Computed values

Crystal & Space group & System & Theory & Remark & Result \\
\hline
PdPtS$_2$ & Pmmm, No. 47 & conduction-band electrons & HSE06 + SOC & - & Seebeck coefficient at 600 K and a carrier concentration of 1e+18 cm⁻³ -551 μV/K; Seebeck coefficient at 600 K and a carrier concentration of 1e+19 cm⁻³ -356 μV/K; Seebeck coefficient at 600 K and a carrier concentration of 1e+20 cm⁻³ -186 μV/K; Seebeck coefficient at 600 K and a carrier concentration of 1e+21 cm⁻³ -68 μV/K \\
MgZn$_2$BeO$_4$ & I$\bar{4}$2m, No. 121 & conduction-band electrons & HSE06 + SOC & - & Seebeck coefficient at 600 K and a carrier concentration of 1e+18 cm⁻³ -445 μV/K; Seebeck coefficient at 600 K and a carrier concentration of 1e+19 cm⁻³ -251 μV/K; Seebeck coefficient at 600 K and a carrier concentration of 1e+20 cm⁻³ -92 μV/K \\
B$_2$S$_2$O$_9$ & C2, No. 5 & conduction-band electrons & r²SCAN + SOC & - & Seebeck coefficient at 600 K and a carrier concentration of 1e+18 cm⁻³ -529 μV/K; Seebeck coefficient at 600 K and a carrier concentration of 1e+19 cm⁻³ -333 μV/K; Seebeck coefficient at 600 K and a carrier concentration of 1e+20 cm⁻³ -152 μV/K; Seebeck coefficient at 600 K and a carrier concentration of 1e+21 cm⁻³ -34 μV/K \\
κ-aluminum fluoride & - & hole carriers & r²SCAN + SOC & - & Seebeck coefficient at 600 K and a carrier concentration of 1e+18 cm⁻³ 818 μV/K; Seebeck coefficient at 600 K and a carrier concentration of 1e+19 cm⁻³ 620 μV/K; Seebeck coefficient at 600 K and a carrier concentration of 1e+20 cm⁻³ 421 μV/K; Seebeck coefficient at 600 K and a carrier concentration of 1e+21 cm⁻³ 224 μV/K \\
Na$_8$CeSi$_6$O$_{18}$ & R$\bar{3}$m, No. 166 & conduction-band electrons & HSE06 + SOC & The electrons are so heavy that they may hop rather than move in bands, which the calculation assumes & Seebeck coefficient at 600 K and a carrier concentration of 1e+18 cm⁻³ -946 μV/K; Seebeck coefficient at 600 K and a carrier concentration of 1e+19 cm⁻³ -748 μV/K; Seebeck coefficient at 600 K and a carrier concentration of 1e+20 cm⁻³ -550 μV/K; Seebeck coefficient at 600 K and a carrier concentration of 1e+21 cm⁻³ -354 μV/K \\
La$_2$Ag$_2$O$_2$TeSe & P4mm, No. 99 & conduction-band electrons & r²SCAN + SOC & - & Seebeck coefficient at 600 K and a carrier concentration of 1e+18 cm⁻³ -438 μV/K; Seebeck coefficient at 600 K and a carrier concentration of 1e+19 cm⁻³ -246 μV/K; Seebeck coefficient at 600 K and a carrier concentration of 1e+20 cm⁻³ -93 μV/K; Seebeck coefficient at 600 K and a carrier concentration of 1e+21 cm⁻³ -58 μV/K \\
Y3TaO7 & C2221 & electrons & HSE06 + SOC & - & Seebeck coefficient at 600 K and a carrier concentration of 1e+18 cm⁻³ -685 μV/K; Seebeck coefficient at 600 K and a carrier concentration of 1e+19 cm⁻³ -488 μV/K; Seebeck coefficient at 600 K and a carrier concentration of 1e+20 cm⁻³ -294 μV/K; Seebeck coefficient at 600 K and a carrier concentration of 1e+21 cm⁻³ -121 μV/K \\
Li$_2$Ti$_6$O$_{13}$ (lithium hexatitanate) & C2/m, No. 12 & hole carriers & HSE06 + SOC & The holes are so heavy that they may hop rather than move in bands, which the calculation assumes & Seebeck coefficient at 600 K and a carrier concentration of 1e+18 cm⁻³ 821 μV/K; Seebeck coefficient at 600 K and a carrier concentration of 1e+19 cm⁻³ 623 μV/K; Seebeck coefficient at 600 K and a carrier concentration of 1e+20 cm⁻³ 424 μV/K; Seebeck coefficient at 600 K and a carrier concentration of 1e+21 cm⁻³ 225 μV/K \\
AgBiCr4O14 & I4 & electrons & HSE06 + SOC & The electrons are so heavy that they may hop rather than move in bands, which the calculation assumes & Seebeck coefficient at 600 K and a carrier concentration of 1e+18 cm⁻³ -781 μV/K; Seebeck coefficient at 600 K and a carrier concentration of 1e+19 cm⁻³ -582 μV/K; Seebeck coefficient at 600 K and a carrier concentration of 1e+20 cm⁻³ -384 μV/K; Seebeck coefficient at 600 K and a carrier concentration of 1e+21 cm⁻³ -185 μV/K \\
HgCd3Te4 & P-4m2 & holes & r²SCAN + SOC & The undoped crystal's own electrons and holes change the coefficient by 10 μV/K or more up to 10¹⁸ per cm³ at 600 K and up to 10¹⁹ at 900 K, and the second set's often at heavier doping and lower temperature too. Those values, of which some even have their sign reversed, hang on the gap, and on giving electrons and holes the same relaxation time. r2SCAN usually makes a gap too narrow. HSE06 gives these bands a gap of 0.84 eV & Seebeck coefficient at 600 K and a carrier concentration of 1e+18 cm⁻³ 512 μV/K; Seebeck coefficient at 600 K and a carrier concentration of 1e+19 cm⁻³ 353 μV/K; Seebeck coefficient at 600 K and a carrier concentration of 1e+20 cm⁻³ 168 μV/K; Seebeck coefficient at 600 K and a carrier concentration of 1e+21 cm⁻³ 60 μV/K \\
YSb$_3$S$_6$ & P2$_1$/m, No. 11 & conduction-band electrons & r²SCAN + SOC & The undoped crystal's own electrons and holes change the coefficient by 10 μV/K or more up to 10¹⁸ per cm³ at 900 K, and the second set's often at heavier doping and lower temperature too. Those values hang on the gap, and on giving electrons and holes the same relaxation time. r2SCAN usually makes a gap too narrow. HSE06 gives these bands a gap of 1.49 eV & Seebeck coefficient at 600 K and a carrier concentration of 1e+18 cm⁻³ -554 μV/K; Seebeck coefficient at 600 K and a carrier concentration of 1e+19 cm⁻³ -356 μV/K; Seebeck coefficient at 600 K and a carrier concentration of 1e+20 cm⁻³ -161 μV/K; Seebeck coefficient at 600 K and a carrier concentration of 1e+21 cm⁻³ -36 μV/K \\
RbSc$_5$Te$_8$ & C2/m, No. 12 & hole carriers & r²SCAN + SOC & The undoped crystal's own electrons and holes change the coefficient by 10 μV/K or more up to 10¹⁹ per cm³ at 600 K and up to 10¹⁹ at 900 K, and the second set's often at heavier doping and lower temperature too. Those values hang on the gap, and on giving electrons and holes the same relaxation time. r2SCAN usually makes a gap too narrow. HSE06 gives these bands a gap of 0.71 eV & Seebeck coefficient at 600 K and a carrier concentration of 1e+18 cm⁻³ 210 μV/K; Seebeck coefficient at 600 K and a carrier concentration of 1e+19 cm⁻³ 282 μV/K; Seebeck coefficient at 600 K and a carrier concentration of 1e+20 cm⁻³ 142 μV/K; Seebeck coefficient at 600 K and a carrier concentration of 1e+21 cm⁻³ 33 μV/K \\
Li3TaO4 & P2/c & electrons & r²SCAN + SOC & - & Seebeck coefficient at 600 K and a carrier concentration of 1e+18 cm⁻³ -782 μV/K; Seebeck coefficient at 600 K and a carrier concentration of 1e+19 cm⁻³ -584 μV/K; Seebeck coefficient at 600 K and a carrier concentration of 1e+20 cm⁻³ -385 μV/K; Seebeck coefficient at 600 K and a carrier concentration of 1e+21 cm⁻³ -188 μV/K \\
Y$_2$MoO$_6$ & C2/c, No. 15 & hole carriers & HSE06 + SOC & - & Seebeck coefficient at 600 K and a carrier concentration of 1e+18 cm⁻³ 685 μV/K; Seebeck coefficient at 600 K and a carrier concentration of 1e+19 cm⁻³ 486 μV/K; Seebeck coefficient at 600 K and a carrier concentration of 1e+20 cm⁻³ 286 μV/K; Seebeck coefficient at 600 K and a carrier concentration of 1e+21 cm⁻³ 72 μV/K \\
Ba$_2$SiS$_4$ (barium thiosilicate) & P2$_1$/m, No. 11 & conduction-band electrons & r²SCAN + SOC & - & Seebeck coefficient at 600 K and a carrier concentration of 1e+18 cm⁻³ -664 μV/K; Seebeck coefficient at 600 K and a carrier concentration of 1e+19 cm⁻³ -466 μV/K; Seebeck coefficient at 600 K and a carrier concentration of 1e+20 cm⁻³ -273 μV/K; Seebeck coefficient at 600 K and a carrier concentration of 1e+21 cm⁻³ -103 μV/K \\
rock salt erbium phosphide & - & hole carriers & r²SCAN + SOC & The undoped crystal's own electrons and holes change the coefficient by 10 μV/K or more up to 10²⁰ per cm³ at 300 K, up to 10²¹ at 600 K and up to 10²¹ at 900 K, and the second set's often at heavier doping and lower temperature too. Those values, of which some even have their sign reversed, hang on the overlap, and on giving electrons and holes the same relaxation time. r2SCAN can close a real gap. In the DFT code and without spin-orbit coupling, HSE06 gives these bands no gap & Seebeck coefficient at 600 K and a carrier concentration of 1e+18 cm⁻³ -9 μV/K; Seebeck coefficient at 600 K and a carrier concentration of 1e+19 cm⁻³ -9 μV/K; Seebeck coefficient at 600 K and a carrier concentration of 1e+20 cm⁻³ -7 μV/K; Seebeck coefficient at 600 K and a carrier concentration of 1e+21 cm⁻³ 18 μV/K \\